AlMe2Cl adsorbed on amorphous HfO2 with 6.7 OH per nm², molecular adsorption, coverage 0.84 nm⁻² by RPBE-D3//r2SCAN+rVV10 (remark: not checked against measurements; one small patch, and a learned potential made the glass) → adsorption energy relative to half a free dimethylaluminium chloride molecule, [AlMe2Cl]2 -1.24 eV
single O atom on a freestanding h-BN monolayer with one N vacancy, through-sheet diffusion saddle point, relaxed defect differs above and below, one side chosen as upper by r2SCAN+rVV10 → height above the sheet's mid-plane 0.01 Å, net atomic charge of O from Bader analysis -1.73 e, magnetic moment in the PAW sphere of O 0.01 μB, nearest-neighbour O(guest)–B(sheet) separation 1.46 Å, displacement of the most displaced sheet atom 0.43 Å, deformation energy E_def of the sheet 0.42 eV
Ru(C2H5)Cp adsorbed on Ru(10-11) by rev-vdW-DF2 → q_ads (Bader) -0.51 e, work-function difference between the surface with and without the adsorbate, one adsorbate per 0.93 nm² -1.19 eV, highest harmonic vibrational frequency of the adsorbate 3084 cm-1
uncovered (111) face of iridium, Cl atom (bonded to Ga) of intact adsorbed GaCl3, θ = 0.98 nm⁻² by r2SCAN on r2SCAN+rVV10 geometries (remark: at best metastable, as a reacted form is lower; a charge-transfer final state, so the main line may lie higher) → Cl Bader charge (core-hole state, incl. hole charge) 0.07 e, extra electrons in the adsorbate's Bader volumes with the core hole relative to the ground state (overestimate of charge transfer) 0.67
water-induced Si-C bond scission in the Si(OH)₃-CH₂SiH₃ cluster model of SiC or SiCO in aqueous solution, 2 further explicit waters, in pure water, a second alternative to the lowest path found, dissociative path by LC-ωPBE-D3(BJ)/SMD//B3LYP-D4 (remark: this method missed its lab check) → effective activation Gibbs energy at 25 °C (maximum rise above the lowest preceding minimum, reactants included) 210.4 kJ mol⁻¹
dimolybdenum nitride [I4₁/amd], Al-on-Mo substitution (Al_Mo) by optB86b-vdW on r2SCAN geometries (remark: not checked against measurements; the host's order may not be its lowest; the perfect host can distort, which makes this less sure; may not be converged with the cell's size) → solution energy of Al relative to bulk Al and bulk Mo -0.50 eV
gaseous Ru(CO)4(PF3)⁺, doublet, cation of: tetracarbonyl(trifluorophosphine)ruthenium by ωB97X-D3(BJ) → net Hirshfeld charge on the Ru atom 0.25 e, charge per CO ligand (Hirshfeld) 0.13 e, Hirshfeld (stockholder) charge on the trifluorophosphane ligand 0.21 e, Hirshfeld atomic spin population of ruthenium 0.59, net spin population on each carbon monoxide ligand by Hirshfeld partitioning 0.08, Hirshfeld spin population on the trifluorophosphine ligand 0.09
gas-phase dissociative ionization e⁻ + CuCp(CNMe) → Cu(CNMe)⁺ + Cp + 2 e⁻, CNMe: methyl isocyanide by B2GP-PLYP-D3(BJ)//ωB97X-D3(BJ) (remark: not checked against measurements) → thermodynamic threshold energy at 0 K 9.38 eV
GaI₂ + H⁺ + 2e⁻ channel in the electron ionization of gas-phase GaHI₂ by r2SCAN-D4//ωB97X-D3(BJ) (remark: not checked against measurements) → thermodynamic threshold energy at 0 K 16.53 eV
reaction AlH2(Cp)* → AlH2* + (Cp)* on Al-terminated RuAl(100) by r2SCAN+rVV10//rev-vdW-DF2 (remark: this method puts whole depositions too far uphill) → reaction energy relative to isolated adsorbed species, without coadsorbate interactions 0.46 eV
amorphous InGaZnO4 (cooled at 270 K/ps), In atom (with a share of the trapped electrons; neighbours O at 2.11, 2.14, 2.16 and 2.19 Å; nearest metal In at 2.85 Å; 4.11 Å from the defect) at interstitial H (charge -1; as a hydroxyl; nearest metals Ga at 2.2 Å, In at 2.6 Å, In at 2.6 Å, Zn at 2.9 Å and In at 3.4 Å) by LAK on r2SCAN geometries (remark: such values missed their lab check, which had only other elements; a learned potential made the glass; it may ionize in a larger cell; metals trap two of the electrons, and in HSE06 such forms are almost never as stable as charge +1) → ¹¹⁵In NQCC (C_Q) 176 MHz, electric-field-gradient (EFG) asymmetry η 0.31
tungsten [Im-3m], O on an interstitial site at the 90° (edge) 1/2⟨111⟩ dislocation, 1/2⟨111⟩(110) slip system, dislocation line along ⟨112⟩, one defect every 7.7 Å along the dislocation by r2SCAN on PBEsol geometries (remark: this method missed its lab check) → binding energy to the dislocation (positive = attractive) 2.96 eV